compound	space group	theory	lattice constant a [Å]	lattice constant b [Å]	lattice constant c [Å]	density [g/cm³]	mean distance to the nearest neighbour [Å]	β of the conventional cell [°]
monoclinic NaLiY<sub>2</sub>Se<sub>4</sub>	#12	PBEsol	13.46	4.051	7.016	4.612	2.845	99.86